First-principles data

Q: What does DFT (r2SCAN) give for V_Ni[0] (site 3 of 3) in monoclinic Ni2Pt3Co (space group C2/m) (36 atoms per supercell) (remark: doubtful: the cells may be in different spin or electronic states, so their differences needn't come from the stated change)?
A: The electronic DOS in a window of about ±0.4 eV centered on the Fermi energy is 0.905 states/eV per atom and the spin polarization P close to the Fermi level is -56.72 %.

Q: What does HISS give for Mn_Co (site 1 of 2) in tetragonal NiCo3Si8 (space group P4/mmm) (1 out of 12)?
A: The electronic DOS in a window of about ±0.4 eV centered on the Fermi energy is 0.238 states/eV per atom.

Q: What does BEEF-vdW give for orthorhombic Sn2Cu3Pd3 (space group Pmmm)?
A: The electronic DOS in a window of about ±0.4 eV centered on the Fermi energy is 0.400 states/eV per atom.

Task: estimate the optB88-vdW result for hexagonal Zr2BTe (space group P6_3/mmc).
Answer: electronic DOS in a window of about ±0.4 eV centered on the Fermi energy 0.456 states/eV per atom